Computed values

We ran r2SCAN+rVV10 on Ca3As2 (R-3c) and found that its electron band mass is 0.25 m₀. We ran r2SCAN+rVV10 on CsMg4Sb3 (#123) and found that its electron band mass is 0.37 m₀. We ran r2SCAN+rVV10 on OsCl2F2 (#65) and found that its electron band mass is 5.00 m₀. When RbTl2VCl6 (#148) is calculated with r2SCAN+U+rVV10, the electron band mass is 7.50 m₀. We ran r2SCAN+U on NaHoNiWO6 (#4) and found that its electron band mass is 11.00 m₀. We ran r²SCAN on Pu2O5 (#15) and found that its electron band mass is 5.20 m₀. When MgNi2AsO6 (P1) is calculated with r2SCAN+U, the electron band mass is 6.20 m₀. We ran r2SCAN+U on ZnMnF5 (#14) and found that its electron band mass is 3.40 m₀.